Computed values

Ag2 Bi1 Cs4 Sb1 (space group No. 38)
functional: PBE
ρ: 4.981 g cm⁻³
average nearest-neighbour interatomic distance: 3.348 Å
lattice constant a: 7.063 Å
unit cell dimension b: 11.84 Å
c lattice constant: 8.595 Å
mean separation ⟨d⟩ between cesium and its 15 closest neighbors: 4.285 Å

Co2 Ni1 Si6 (100) surface (space group No. 139), 3.8 Å slab
functional: PET-MAD-S 1.6 (machine-learned potential)
surface energy: 1.74 J/m^2